{"compound": "Ti₂Se₃", "space_group": "P2₁/m, No. 11", "method": "mBEEF", "remark": "doubtful: the average over energy may be far from the value at the Fermi level itself, and can even change the other way", "density of states within about 0.4 eV of the Fermi level [states/eV per atom]": 0.610}
{"compound": "Ti3Mo3Al2", "space_group": "R32", "system": "neutral C interstitial, 32-atom cell", "method": "hybrid DFT (HSE06)", "density of states within about 0.4 eV of the Fermi level [states/eV per atom]": 0.681}